Computed values

## Li7Au2 (P-3m1, No. 164)
r2SCAN results
bulk modulus: 33 GPa

## ordered La3AsTe1.5Se0.5 (C2/m, No. 12)
r2SCAN+rVV10 results
elongation of the equilibrium shape: 1.02
flatness of the equilibrium shape: 1.03
mean surface energy of the equilibrium shape: 0.69 J/m²
formation energy of a 5 nm particle: -1.759 eV per atom
sphericity of the equilibrium shape: 0.81

## tetragonal BaO2 (I4/mmm)
r2SCAN results
formation energy: -2.09 eV/atom
expt.: formation enthalpy = -636.4 kJ/mol, or -2.199 eV/atom (298 K)

## Tm3Ni6Zn2 (Im-3m)
r2SCAN results
remark: 4f moments left out
net magnetic moment: 0.00 μB/atom

## Ti7TcO16 (P21/m, No. 11)
r2SCAN results
bulk modulus: 194 GPa

## (001) Ta3W2Sb2 surface (I4/mmm, No. 139)
r2SCAN results
adsorption energy of whole H2O in r2SCAN: -0.12 eV

## Ca3MoO6 (R-3c, No. 167)
HSE06 results
computed band gap: 3.78 eV

## Ca4Al2Sb2Se3 (P63/mmc, No. 194)
r2SCAN results
net magnetic moment: 0.00 μB/atom

## (01-11) Y2Mg7 surface (R3m, No. 160)
r2SCAN results
surface energy: 0.82 J/m2

## (31-1) Lu2Sc3O7 surface (C2/m, No. 12)
r2SCAN results
surface energy: 1.29 J/m2

## (010) LiSiB6 surface (Imma, No. 74)
r2SCAN results
work function: 3.77 eV

## CsZr6Se8 (P-3), face: (1 0 0)
r2SCAN results
surface energy of the lowest termination of (100): 0.40 J/m²
work function of the lowest termination of (100): 4.23 eV

## CuAu-ordered InAlAs2 (P-4m2)
r2SCAN results
formation energy: -0.49 eV/atom

## tetragonal Sr2CoMoO6
r2SCAN results
density: 5.78 g/cm³
energy above competing phases: -12 meV/atom
cohesive energy: 5.62 eV/atom

## Ni16GaSi31 (I-43m, No. 217)
r2SCAN results
volume: 13.0 Å³/atom

## ordered InAs0.875P0.125 (F-43m, No. 216)
r2SCAN+rVV10 results
bulk modulus: 61 GPa